## MgW$_{2}$P$_{6}$ (Pm, no. 6)
the learned potential PET-MAD, at its own relaxed structure and not DFT's results
volume in a learned potential, at its own relaxed structure: 17.26 Å³ per atom
formation energy in a learned potential, at its own relaxed structures: -0.311 eV per atom
energy above rivals in a learned potential, at its own relaxed structures: 132 meV per atom

## ScGa$_{2}$AlO$_{6}$ (R3, no. 146)
r2SCAN results
formation energy: -2.8 eV per atom

## MgInSiN3 (P21)
r2SCAN results
density: 4.76 g/cm³
energy above competing phases: 57 meV/atom
cohesive energy: 4.75 eV/atom

## ZnCo$_{2}$MnO$_{4}$ (I$\bar{4}$2m, no. 121)
r2SCAN+U results
largest atomic moment: 3.96 μB
magnetisation: 0.12 T
lead of parallel spins over the best other order: -107 meV per magnetic atom

## (112) Mn$_{2}$Co$_{4}$SbAs surface (P4/mmm, no. 123)
r2SCAN results
work function: 4.4 eV

## NiFe$_{2}$SiO$_{6}$ (P$\bar{1}$, no. 2)
r2SCAN+U results
volume: 11 Å³ per atom

## Th$_{2}$Se$_{3}$ (Pmc2$_{1}$, no. 26)
r2SCAN results
magnetic moment: 0.0 μB per atom

## Cu$_{2}$HfRuS$_{5}$ (P6$_{3}$/mmc, no. 194)
r2SCAN+rVV10 results
density: 5.23 g/cm³
energy above competing phases: 258 meV/atom
cohesive energy: 4.78 eV/atom
states at Fermi level: 0.48 per eV per atom

## Ni$_{2}$FeSbO$_{6}$ (R3, no. 146)
r2SCAN+U results
computed least direct gap: 2.61 eV

## GaSnTaO$_{6}$ (P2/c, no. 13)
r2SCAN+rVV10 results
volume: 11 Å³ per atom

## (311) PrCd$_{3}$ surface (Fm$\bar{3}$m, no. 225)
PBEsol results
work function: 3.5 eV

## YPd$_{4}$Ga$_{3}$ (P6$_{3}$/mmc, no. 194)
r2SCAN results
magnetic moment: 0.0 μB per atom

## CsCr$_{3}$Se$_{4}$ (P6/mmm, no. 191)
r2SCAN results
formation energy: -0.8 eV per atom

## NbFeB2 (Pnma), double counting: fixed, bands: pbesol, kelvin: 300
PBEsol+DMFT at 300 K with a fixed double counting results
magnetic ions' share of the states at the poorer edge of the gap by DMFT, taken as 0 if there is no gap or a wide band sets it: 0.00 %

## NaCaNi$_{2}$Ti$_{8}$N$_{12}$ (Pmma, no. 51)
r2SCAN results
density: 4.75 g/cm³
energy above competing phases: 54 meV/atom
cohesive energy: 5.90 eV/atom
states at Fermi level: 0.15 per eV per atom

## Sr$_{3}$CoFeO$_{5}$ (Cm, no. 8)
r2SCAN+U results
shear modulus: 60 GPa
Young's modulus: 152 GPa